PBEsol gives the band of the bend of OH bonded to Si (the lower in wavenumber of 2 such; one mode per cell) at the reacting site after the step O-SiH3* + H2O → O-SiH2(OH)* + H2 (earlier: SiH3(NiPr2) binds at O-H and loses NiPr2 as HNiPr2) on α-cristobalite SiO2(101) with 4.9 single silanols per nm² (1.6 nm² cell) (remark: not checked against measurements; the product may have lower forms) an out-of-plane IR intensity per cell of 14 km/mol.